* La4Ge2As (space group I-42d), substitutional gallium impurity at the germanium site (Ga(Ge)), 1 in 8: DFT (r2SCAN) average DOS within approximately ±0.4 eV of the Fermi level 0.693 states/eV per atom